Crystal & Case & Method & Remark & Result \\
\hline
near-interface O interstitial in SiO2/Si(111) & bonded to 2 Si (charge 0) or 2 Si (charge -2), 0.6 Å into Si from interface 1 & TASK & one site in one model; one charge is only metastable; its depth differs with its charge; the same calculation in HSE06 missed its lab check & transition level above valence band of Si (0/-2) 2.31 eV \\
O vacancy near the interface of HfO2/SiO2 on Si(001) (model 2) & interface 3 (2nd SiO2/HfO2) + 2.0 Å into a-HfO2, site with 3 bonded Hf & HISS & one site in one model; one charge is only metastable; the glass itself may hold the carrier; the defect moves or rebonds away from this site; a lower structure may be missing; the same calculation in HSE06 missed its lab check & transition level above valence band of Si (+2/0) 2.03 eV \\